Computed values

Q: What does PET-OMat-S (machine-learned potential) give for PtSi4TiZr2 (space group Pm)?
A: The Hill shear modulus is 48.63 GPa, the E_Hill is 127.4 GPa and the Poisson's ratio (Hill) is 0.310.

Q: What does MACE-MPA-0 (machine-learned potential) give for Mo3TaW2 (space group Cmm2)?
A: The Hill shear modulus is 119.1 GPa and the E_Hill is 318.4 GPa.

Task: estimate the MACE-MPA-0 (machine-learned potential) result for La2B4O8BrCl (space group P1).
Answer: Hill shear modulus 30.84 GPa, E_Hill 79.34 GPa, maximum zone-centre vibrational frequency of the computational cell 1409 cm-1, energy of mixing ΔE_mix (reference states: LaB2O4Cl and LaB2O4Br, both in space group P-1) 1.631 meV/atom, Poisson's ratio (Hill) 0.286 and longitudinal wave velocity of the polycrystalline aggregate 5.013 km s⁻¹

Task: estimate the rigid-ion Morse (force field) result for Mn3NiTi2O8 (space group R-3m) (remark: not the ground state).
Answer: Hill shear modulus 67.79 GPa, E_Hill 175.3 GPa, maximum zone-centre vibrational frequency of the computational cell 803.1 cm-1, energy of mixing ΔE_mix (reference states: Ni2TiO4 and Mn2TiO4, both in space group Fd-3m) 9.14 meV/atom, Poisson's ratio (Hill) 0.293 and longitudinal wave velocity of the polycrystalline aggregate 7.068 km s⁻¹

Q: What does PET-OMat-S (machine-learned potential) give for ordered Sn0.1Ge0.7Si0.2 (space group R3m)?
A: The Hill shear modulus is 40.53 GPa, the E_Hill is 98.54 GPa, the elastic constant C11 is 115.0 GPa, the elastic constant C12 is 29.81 GPa, the elastic constant C13 is 25.44 GPa and the elastic constant C33 is 128.3 GPa.

Q: What does EAM (force field) give for L12 Pd3Pt (space group Pm-3m)?
A: The Hill shear modulus is 60.22 GPa, the E_Hill is 166.7 GPa, the mixing energy relative to Pt and Pd in the Fm-3m structure is 21.33 meV/atom, the Poisson's ratio (Hill) is 0.384, the longitudinal wave velocity of the polycrystalline aggregate is 4.685 km s⁻¹ and the polycrystalline shear wave velocity is 2.031 km s⁻¹.

Task: estimate the PET-MAD-S 1.6 (machine-learned potential) result for In2Ga3P5 (space group Cm).
Answer: Hill shear modulus 41.77 GPa, E_Hill 105.1 GPa, Poisson's ratio (Hill) 0.258, hardness (Vickers, empirical estimate) 6.307 GPa, longitudinal wave velocity of the polycrystalline aggregate 5.383 km s⁻¹ and polycrystalline shear wave velocity 3.073 km s⁻¹

Q: What does PET-OMAD-S (machine-learned potential) give for ordered In0.6Ga0.4P0.6As0.4 (space group Imm2)?
A: The Hill shear modulus is 31.53 GPa and the E_Hill is 81.30 GPa.

Task: estimate the MACE-MPA-0 (machine-learned potential) result for As2Co2Th (space group P4/nmm).
Answer: Hill shear modulus 61.20 GPa, E_Hill 161.8 GPa, elastic constant C11 234.3 GPa, elastic constant C12 91.31 GPa, elastic constant C13 119.5 GPa and elastic constant C33 233.8 GPa

Q: What does PET-OMat-S (machine-learned potential) give for ordered Sc0.4In0.2Al0.4N (space group R3m)?
A: The Hill shear modulus is 122.3 GPa, the E_Hill is 305.2 GPa, the elastic constant C11 is 388.3 GPa, the elastic constant C12 is 128.3 GPa, the elastic constant C13 is 85.47 GPa and the elastic constant C33 is 440.2 GPa.

Q: What does PET-OMAD-S (machine-learned potential) give for SrLi3 (space group Fm-3m)?
A: The Hill shear modulus is 1.14 GPa, the E_Hill is 3.32 GPa, the maximum zone-centre vibrational frequency of the computational cell is 250.8 cm-1, the Poisson's ratio (Hill) is 0.456, the longitudinal wave velocity of the polycrystalline aggregate is 3.011 km s⁻¹ and the polycrystalline shear wave velocity is 0.859 km s⁻¹.

Task: estimate the vdW-DF-cx result for Se (space group C2).
Answer: Hill shear modulus 23.83 GPa, E_Hill 59.41 GPa, Poisson's ratio (Hill) 0.246, longitudinal wave velocity of the polycrystalline aggregate 3.619 km s⁻¹, polycrystalline shear wave velocity 2.100 km s⁻¹ and Debye temperature derived from elastic moduli 239.6 K
Experiment gives Se (P3121) a shear modulus of 9 GPa. Experiment gives Se (amorphous) a Young's modulus of 9.86 GPa (ultrasonic sound velocity), a Poisson's ratio of 0.331 (298 K), a longitudinal speed of sound of 1.83 km/s and a transverse speed of sound of 0.96 km/s (290 K). Experiment gives Se (hexagonal, P3121) a Debye temperature of 150 K (low-temperature value).

Q: What does PET-OMAD-S (machine-learned potential) give for BiSeTeTl (space group R3m)?
A: The Hill shear modulus is 17.71 GPa, the E_Hill is 45.39 GPa, the elastic constant C11 is 64.46 GPa, the elastic constant C12 is 21.83 GPa, the elastic constant C13 is 26.43 GPa and the elastic constant C33 is 39.94 GPa.

Q: What does PET-OMat-S (machine-learned potential) give for LuOs8Sc3 (space group P3m1)?
A: The Hill shear modulus is 61.55 GPa, the E_Hill is 169.5 GPa, the maximum zone-centre vibrational frequency of the computational cell is 244.0 cm-1, the energy of mixing ΔE_mix (reference states: LuOs2 and ScOs2, both in space group P63/mmc) is 0.208 meV/atom, the Poisson's ratio (Hill) is 0.377 and the longitudinal wave velocity of the polycrystalline aggregate is 4.572 km s⁻¹.

Task: estimate the EAM (force field) result for CoAl6 (space group C2/m).
Answer: Hill shear modulus 33.18 GPa and E_Hill 87.90 GPa

Q: What does PET-OMat-S+D3(BJ) (machine-learned potential) give for ordered Mg0.5Zn0.5Cl2 (space group C2/m)?
A: The Hill shear modulus is 14.07 GPa and the E_Hill is 35.39 GPa.

Q: What does DFT-PBE give for ordered ZnGeAs1.5P0.5 (space group C2)?
A: The Hill shear modulus is 40.05 GPa, the E_Hill is 99.13 GPa, the maximum zone-centre vibrational frequency of the computational cell is 337.9 cm-1, the energy of mixing ΔE_mix (reference states: ZnGeP2 and ZnGeAs2, both in space group I-42d) is 3.430 meV/atom, the Poisson's ratio (Hill) is 0.238 and the longitudinal wave velocity of the polycrystalline aggregate is 4.889 km s⁻¹.

Q: What does DFT-PBEsol give for ordered Mg0.5Cd0.5O (space group P4/mmm)?
A: The Hill shear modulus is 70.45 GPa, the E_Hill is 182.8 GPa, the energy of mixing ΔE_mix (reference states: MgO and CdO, both in space group Fm-3m) is 137.7 meV/atom, the Poisson's ratio (Hill) is 0.298, the longitudinal wave velocity of the polycrystalline aggregate is 6.361 km s⁻¹ and the polycrystalline shear wave velocity is 3.414 km s⁻¹.

Task: estimate the PET-MAD-S 1.6+D3(BJ) (machine-learned potential) result for Al2CS (space group R3m).
Answer: Hill shear modulus 68.14 GPa, E_Hill 167.0 GPa, elastic constant C11 231.3 GPa, elastic constant C12 57.08 GPa, elastic constant C13 33.73 GPa and elastic constant C33 204.5 GPa

Q: What does MACE-MPA-0+D3(BJ) (machine-learned potential) give for ordered AlP0.5As0.5 (space group Cm)?
A: The Hill shear modulus is 39.53 GPa, the E_Hill is 104.3 GPa, the Poisson's ratio (Hill) is 0.320 and the hardness (Vickers, empirical estimate) is 5.969 GPa.

Task: estimate the MACE-MPA-0+D3(BJ) (machine-learned potential) result for Al2AsGaP2 (space group Imm2).
Answer: Hill shear modulus 41.33 GPa, E_Hill 108.0 GPa and energy of mixing ΔE_mix (reference states: GaAl2P3 and GaAl2As3, both in space group Imm2) -2.630 meV/atom

Q: What does PET-OMat-S (machine-learned potential) give for NiPdSi2 (space group Pmn2_1)?
A: The Hill shear modulus is 56.45 GPa and the E_Hill is 150.4 GPa.

Task: estimate the DFT-PBEsol result for γ-ClCu.
Answer: Hill shear modulus 10.16 GPa, E_Hill 28.92 GPa, elastic constant C11 70.00 GPa, elastic constant C12 58.64 GPa, elastic constant C44 15.00 GPa and Poisson's ratio (Hill) 0.423
As measured, it has a shear modulus of 8.9 GPa, a Young's modulus of 24.8 GPa, a C11 of 45.4 GPa (sphalerite), a C12 of 36.3 GPa (sphalerite), a C44 of 14.5 GPa (sphalerite, 300 K) and a Poisson's ratio of 0.396 (zincblende, Hill average from single-crystal stiffnesses, ultrasonic pulse).

Q: What does PET-OMat-S (machine-learned potential) give for MnFe3 (space group Cmmm)?
A: The Hill shear modulus is 80.80 GPa and the E_Hill is 207.7 GPa.